Simulation summary

aluminum nitride, Zr_Al-v_N complex, charge 0, spin 1, about Cs symmetry, nucleus: Al with 4 N at 1.88 to 1.90 Å, 3.31 Å from the atom with the most spin, mean of 2 alike / r2SCAN on HSE06 geometries (remark: the sign means little, as η is near 1) / e²qQ/h of ²⁷Al: -1.67 MHz
alpha-alumina in R-3c, Hf_Al-Mg_Al complex, charge +1, spin 1/2, about C1 symmetry, nucleus: Al with 6 O at 1.85 to 1.95 Å, 3.28 Å from the atom with the most spin / DD-PBE0 on HSE06 geometries (remark: the sign means little, as η is near 1) / e²qQ/h of ²⁷Al: 1.95 MHz